Calculated properties

WC predicts that a (110)-oriented surface of Ni-Zn-Ga compound Ni2ZnGa [P4/mmm, #123] (10.1 Å slab) (remark: doubtful: it includes the strain energy of another functional's geometry) has a surface formation energy of 1.49 J m⁻².

MACE-MPA-0+D3(BJ) (machine-learned potential) gives a (001)-oriented surface of beta-TaNO [P21/c, #14] (5.2 Å slab) a surface formation energy of 1.67 J m⁻².

GGA-PBEsol gives a (11-20)-oriented surface of InGaAlAs3 (indium gallium aluminum arsenide) [P3m1, #156] (8.3 Å slab) (remark: doubtful: it includes the strain energy of another functional's geometry) a surface formation energy of 0.64 J m⁻².

GGA-PBEsol predicts that a (100)-oriented surface of ordered Zr0.5Ti0.5O2 [I-4m2, #119] (7.7 Å slab) (remark: doubtful: it includes the strain energy of another functional's geometry) has a surface formation energy of 0.74 J m⁻².

PET-OMAD-S (machine-learned potential) gives the (11-20) surface of wurtzite CdTe [P63mc] (6.9 Å film) a surface formation energy of 0.24 J m⁻².

GGA-PBE predicts that the (100) surface of ZrTiSi2 [Pmn21] (5.6 Å film) has a surface formation energy of 1.81 J m⁻².

GGA-PBE gives a (010)-oriented surface of AlIn2P2Sb [Imm2, #44] (8.6 Å slab) a surface formation energy of 0.54 J m⁻².

CHGNet 0.3.0 (machine-learned potential) predicts that a (001)-oriented surface of Hf2TiN3 (hafnium titanium nitride) [Immm, #71] (18.7 Å slab) has a surface formation energy of 1.24 J m⁻².